DFT results

formula & symmetry & case & functional & result \\
\hline
GaAs (gallium arsenide) & F-43m, no. 216 & substitutional Be on the Ga site at the As-core 30° Shockley partial, Burgers vector 1/6⟨112⟩, line along ⟨110⟩, glide plane (111), core structure: glide set, with its core atoms paired along the line, one defect per 16.0 Å of line & DFT (r2SCAN) & shortest bond length of Be at the dislocation core in the -1 charge state 2.24 Å; Loewdin partial charge of the beryllium atom at the dislocation core, for overall defect charge -1 1.37 e; distance from the dislocation core center to the most stable site, q = -1 2.0 Å; Voronoi excess volume, before segregation, of its most favourable core site at charge -1 -0.6 % \\
Cu & Fm-3m & Be on Cu's site at the intrinsic stacking fault on (111) & DFT (r2SCAN) & distance between beryllium and its closest atom, for Be on the site nearest the fault plane 2.495 Å; Bader charge of Be far from the fault 1.26 e; nearest-neighbor distance of Be far from the fault 2.492 Å; relaxation volume at a bulk-like site far from the fault plane -2.8 Å^3 \\